Computed values

Crystal  Symmetry  System  Functional  Remark  Result
gas-phase dissociative ionization e⁻ + AlMe3(CO) → AlMe2(CO)⁺ + CH3 + 2 e⁻  -  -  B2GP-PLYP-D3(BJ)//ωB97X-D3(BJ)  not checked against measurements  thermochemical threshold at 0 K 9.14 eV
hexagonal carborundum  No. 186  single-layer Shockley stacking fault, (3,1) in Zhdanov's notation, in the (0001) plane, 4H polytype, Zhdanov numbers counted towards the Si face, repeated every 50 Å  TASK on r²SCAN geometries  not checked against measurements; a shift away from the gap comes only from the repetition  calculated band gap reduction 0.225 eV; valence band edge shift with respect to the perfect crystal -0.004 eV; conduction band offset relative to the perfect crystal (positive upward) -0.229 eV
aqueous-phase [Cu(NCS)(H<sub>2</sub>O)<sub>5</sub>]+  -  octahedral, doublet, ligand bound by 1 N; ligand, in any protonation state: thiocyanate  B3LYP-D4/C-PCM with no outer waters  -  Cu-N(ligand) coordination bond length 1.919 Å; min. Cu–water bond length 2.013 Å; maximum Cu–O distance to coordinated water 2.349 Å
elementary step CH<sub>2</sub>CCHC* → CH<sub>2</sub>CCC* + H* at the Co/Si-terminated (100) surface of CoSi  -  -  r²SCAN+rVV10//rev-vdW-DF2  not checked against measurements; the slab's lower magnetic state isn't used  ΔE<sub>rxn</sub> (species adsorbed separately) 0.57 eV
4-formula-unit SrTiO<sub>3</sub> perovskite supercell with 1 La substituted for Sr and 1 Al for Ti  -  lowest arrangement found, (001) film clamped to the lattice of SrVO3, space group P2, pseudocubic axes a ≤ b  DFT-PBEsol  not checked against measurements; for one orientation of the dopants; omits the quantum motion that keeps real SrTiO3 non-polar; includes local shifts around the defects  site-averaged Ti polar displacement δ<sub>a</sub> 0.000 Å; average polar displacement of Ti along b 0.000 Å; mean Ti polar displacement along the c axis 0.004 Å; ionic contribution to the polarization based on formal charges 0.6 μC/cm²
Al site occupied by Si in a stack of amorphous Al<sub>2</sub>O<sub>3</sub> between two TiN(001) contacts with an extra 5.2 O per nm²  -  2.2 Å from the electrode's outer plane at interface 1, at a site bonded to 1 N + 5 O, 8.6×10¹³ per cm²  LAK  one site in one model; only its sign was checked against measurements  shift of the metal/oxide barrier for electrons (positive toward higher effective work function) -0.16 eV
tetragonal Zr<sub>9</sub>Ni<sub>11</sub>  No. 87  r2SCAN structure  LAK  -  areal ballistic conductance for transport normal to the (001) plane 0.288 ×10¹⁵ S/m²; areal ballistic conductance for transport normal to the (100) plane 0.287 ×10¹⁵ S/m²; areal ballistic conductance for transport normal to the (110) plane 0.284 ×10¹⁵ S/m²; areal ballistic conductance for transport normal to the (101) plane 0.291 ×10¹⁵ S/m²; areal ballistic conductance for transport normal to the (111) plane 0.289 ×10¹⁵ S/m²
low-cristobalite SiO<sub>2</sub> (101) facet terminated by single silanols at 4.9/nm²  -  surface O atom (bonded to Si, and to Hf of the adsorbate; 0.2 Å below the adsorbate-free surface's top heavy atom) beside the adsorbed product of the step O-H* + HfCp2Cl2 → O-Hf(C5H5)2Cl* + HCl, coverage 0.61 per nm²  r²SCAN+rVV10  the product may have lower forms  bond length d(O-Si) 1.60 Å; surface–adsorbate O–Hf bond length 1.96 Å
CHCHC adsorbed on Mo(321)  -  -  optB88-vdW//rev-vdW-DF2  the same calculation in rev-vdW-DF2 missed its lab check  formation energy ΔE<sub>f</sub> with respect to gaseous CH<sub>4</sub> and H<sub>2</sub> 1.94 eV
WF6 adsorbed on a free monolayer of MoS2  -  coverage 0.72 per nm², intact  r²SCAN+rVV10  -  shortest non-bonded adsorbate W to surface S distance 4.30 Å; largest Δd(W-F) on adsorption 0.003 Å
interstitial hydrogen in low-density amorphous InGaZnO<sub>4</sub> (5.24 g/cm³)  -  charge -1, with H bonded to Ga at 1.58 Å, and 2.30 Å from the nearest O  DFT-r2SCAN  a learned potential made the glass; this method's wavenumbers just missed their lab check  highest-frequency H vibrational mode (harmonic) 1835 cm-1; QTAIM charge of H -0.43 e
Mn on the Ru site at the Σ3 (111)[1-10] symmetric tilt grain boundary of CsCl-type RuAl  -  6.49 solute atoms per nm²  r²SCAN + Landauer transport  this method missed its lab check on pure metals' clean boundaries; the functionals differ widely on the added resistance; what a magnetic solute adds depends strongly on the functional; may not be converged  spin-up areal resistance 2.19 fΩ m²; RA_↓ 12.5 fΩ m²
clean Ru(0001)  -  trimethylaluminium adsorbed on a full inhibitor layer of butanethiol (bound by BuSH → C4H9S* + ½ H2; 5.7 per nm²), less one molecule per cell,, 1.57 nm² cell  optB88-vdW//r²SCAN+rVV10  not checked against measurements  adsorption energy for molecular (undissociated) adsorption, negative if favorable -0.56 eV
aqueous [LaF3(OH)(H2O)3]⁻  -  capped trigonal prismatic, singlet  ωB97M-V/SMD//B3LYP-D4 with 12 explicit outer waters  -  net intrinsic atomic orbital charge of the outer-sphere water molecules -0.42 e
aqueous-phase [Ce(SO<sub>4</sub>)(OH)(H<sub>2</sub>O)<sub>6</sub>]  -  dodecahedral, doublet, ligand bound by 1 sulfuryl O; ligand, in any protonation state: sulfate  ωB97M-V/SMD//B3LYP-D4 with no outer waters  -  HOMO energy level (E<sub>HOMO</sub>) -8.418 eV; lowest unoccupied MO energy (orbital may be spatially diffuse) 0.365 eV; solvation energy ΔE<sub>solv</sub> in implicit solvent -410.3 kJ mol⁻¹; electric dipole moment 29.18 D
bare W(110) versus amorphous Si3N4 with 4.3 NH2 and 4.3 NH per nm²  -  initial uptake of tricarbonyl(cycloheptatriene)molybdenum after the inhibitor trimethoxy(propyl)silane (100 Pa; a full layer wherever it stays), precursor at 10 Pa  transition-state theory on rev-vdW-DF2//r²SCAN+rVV10 (no better than guessing on published processes)  this method missed its lab check on sticking probabilities; first steps on ideal surfaces, not a film's selectivity; one patch of a glass that a learned potential made; the slab has a lower form; this approach missed its lab check on selectivity  log10 of the ratio of the uptake rate on W(110) to that on Si<sub>3</sub>N<sub>4</sub> at 150 °C 1.5
cubic indium(III) antimonide  No. 216  selenium replacing antimony at the intrinsic stacking fault on the (111) plane, charge +1  HSE06 on r²SCAN geometries (VASP)  not checked against measurements; uncertain by about 0.005 eV from the potential step across the fault  dopant segregation energy at the site closest to the fault plane, taken from the side of the polar fault with the lower dopant energy, negative values meaning segregation is favored -0.016 eV
Hf–O bond cleavage by F⁻ in the hafnium silicate cluster model HfF<sub>3</sub>-OSi(OH)<sub>3</sub> in aqueous solution  -  3 further explicit waters, etchant at 1 mol/L, a path on which the metal first binds the new group  LC-ωPBE-D3(BJ)/SMD//B3LYP-D4  this method missed its lab check; rough, as its top isn't a saddle; the metal has fewer neighbors than in many solids, so may react far more easily than its film; the metal may hold too few waters; ωB97M-V's barriers on metals are below measured ones; forms with a further bridge, which can be much lower, were left out  Gibbs energy of activation at 25 °C taken as the largest increase from the reactants or any preceding minimum 58.2 kJ mol⁻¹; lg(k/s⁻¹) per bond from Eyring theory at 25 °C and c(etchant) = 1 mol/L 2.6
two-atom system of uncharged Nb and Bi in free space  -  lowest electronic state found, positive if the Bi end is positive  scalar-relativistic r²SCAN  -  dipole moment at a separation of 0.4 Å -3.07 D; dipole moment at a separation of 0.45 Å -2.37 D; dipole moment at a separation of 0.5 Å -4.67 D; dipole moment at a separation of 0.6 Å -5.28 D; dipole moment at a separation of 0.7 Å -4.81 D; dipole moment at a separation of 0.8 Å -4.34 D
antiparallel BL ZrSe<sub>2</sub> in the AbC AcB → AbC BaC sliding transition  -  at +4% biaxial strain, sites lettered from the bottom, anions in capitals  r²SCAN+rVV10  not checked against measurements  peak interlayer shear stress τ<sub>max</sub> 233 MPa; 2D elastic stiffness c<sub>11</sub> (single layer) 56.6 N/m; 2D elastic stiffness c<sub>12</sub> (single layer) 6.7 N/m
CH<sub>3</sub>OH* → CH<sub>2</sub>OH* + H* on Ni(111)  -  -  rev-vdW-DF2  this method missed its lab check  energy barrier for the surface reaction from the adsorbed initial state 0.81 eV; transition-state level on the energy profile, with the gas-phase reactant as zero 0.24 eV
monoclinic zirconium oxide  No. 14  H<sub>i</sub>, charge -1, C1 symmetry, local vibrational mode: the 3rd highest of 3  RPBE at r²SCAN's lattice  -  wave number within the harmonic approximation 939 cm-1
a-InGaZnO (In:Ga:Zn = 1:2:1)  -  Ga atom (neighbours O at 1.85, 1.86 and 1.92 Å; nearest metal Zn at 2.85 Å; 1.82 Å from the defect) with the most spin in its sphere at an O vacancy (charge +1; the missing O was bonded to 2 Ga and 1 Zn; nearest metals Zn at 1.8 Å, Ga at 1.8 Å, Ga at 2.9 Å, Ga at 3.2 Å and Ga at 3.2 Å)  DFT-r2SCAN  not checked against measurements; a learned potential made the glass; this method's Ga and In couplings were 30 to 70% too small in two measured radicals; the isotropic part lacks core polarization; this form is never the stable one in HSE06  isotropic hyperfine coupling a<sub>iso</sub> of gallium-69 2182 MHz; smallest-magnitude principal value of the ⁶⁹Ga hyperfine tensor 2105 MHz; principal ⁶⁹Ga hyperfine coupling constant of intermediate magnitude 2105 MHz; largest-magnitude principal value of the ⁶⁹Ga hyperfine tensor 2336 MHz
substitutional defect Mo_Hf in an unsupported 1T-HfSe<sub>2</sub> sheet one monolayer thick  -  -  rev-vdW-DF2  a shallow level, mostly set by the cell's size; depends on the cell's size; such values missed their lab check  acceptor ionization energy (-1/0) 0.16 eV; acceptor level (-1/0) below E<sub>c</sub> 0.40 eV; vacuum-aligned ε(0/-1) -5.53 eV
Si(001)-(2×1):H  -  reaction H* + H* → H2(g) (recombinative desorption) with one atom from each of two neighbouring top atoms that aren't dimerised (SiH-H and SiH-H), 2.36 nm² cell  r²SCAN+rVV10  -  R(H-H) in the transition-state geometry, new bond 0.88 Å; TS bond length of the shorter of the two Si–H bonds that are cleaved 1.78 Å; R(Si-H) in the transition-state geometry, longer of the two bonds broken 2.23 Å; lower limit of the transition-state imaginary frequency 1045 cm-1
zinc-blende GaSb  F-43m  interstitial P  r²SCAN+rVV10 with HSE06 band edges  an unsure finite-size correction; not converged with the cell's size; a lower state may be missing; spin-orbit coupling matters here, and is left out; a charge may not be stable  donor level (0/+1) above E<sub>v</sub> 0.40 eV; donor ionization energy (0/+1) 0.47 eV; acceptor ionization energy (-1/0) 0.50 eV; acceptor level (-1/0) below E<sub>c</sub> 0.38 eV
gaseous Hf(OH)2⁻  -  doublet, anion of: dihydroxohafnium  ωB97X-D3(BJ)  -  center–ligand internuclear distance R(Hf–O) 1.986 Å; O-Hf-O bond angle 178 °
aqueous-phase ligand exchange [Cu(H<sub>2</sub>O)<sub>4</sub>]⁺ + C<sub>2</sub>H<sub>3</sub>O<sub>2</sub>⁻ → [Cu(C<sub>2</sub>H<sub>3</sub>O<sub>2</sub>)(H<sub>2</sub>O)] + 3 H<sub>2</sub>O  -  ligand, in any protonation state: acetate  ωB97M-V/SMD//B3LYP-D4 with 12 explicit outer waters  this method missed its lab check; the method's mean absolute error on like measurements is 1.8 log units  log K for binding at 25 °C 1.6; standard Gibbs energy of reaction (Δ<sub>r</sub>G°) at 25 °C -9.3 kJ mol⁻¹
wurtzite zinc(II) oxide  -  N<sub>i</sub>, charge +1, Cs symmetry, local vibrational mode: the 2nd highest of 2, mostly of atoms other than the defect's N, in a phonon gap  RPBE at r²SCAN's lattice  its lab check passed, but had no case like this  wave number within the harmonic approximation 349 cm-1
anatase TiO2 with 1 Ga for Ti and 1 interstitial Li in 16 formula units  -  lowest arrangement found, stress-free, space group C2, the ideal anatase cell's axes a ≤ b, single domain at 0 K and fixed strain  DFT-PBEsol  the same calculation in r2SCAN+rVV10 missed its lab check  ⟨ε<sub>s</sub>⟩ 53.9; static k-value in the a direction 66.2; static permittivity in the b direction 66.2; c-axis static dielectric constant 29.4
gas-phase dissociative ionization e⁻ + InBr3(SMe2) → InBr3⁺ + Me2S + 2 e⁻  -  -  r²SCAN-D4//ωB97X-D3(BJ)  not checked against measurements  thermochemical threshold at 0 K 11.11 eV
SiHBr<sub>2</sub> on (010)-oriented ScSi with a mixed Sc/Si terminating layer (crystal axes chosen so that c < a < b)  -  -  RPBE//rev-vdW-DF2  the same calculation in rev-vdW-DF2 missed its lab check; the program warned about an electronic state; an adsorbate has partly split; some starts fell apart, so it may be short-lived  formation energy referenced to gas-phase HBr, SiH<sub>4</sub> and H<sub>2</sub> -2.80 eV